At the LDA on r²SCAN+rVV10 geometries level, a freestanding ZrO2 membrane with (001) faces and 6 cation layers, derived from the antipolar orthorhombic Pbca polymorph (indexed on a 10.1 × 5.3 × 5.1 Å cell, with 2 HF taken up on each face per 53 Å² cell) (remark: not checked against measurements; sensitive to the arrangement of H) shows an abs(E_vac(top face) − E_vac(bottom face)) of 0.00 eV.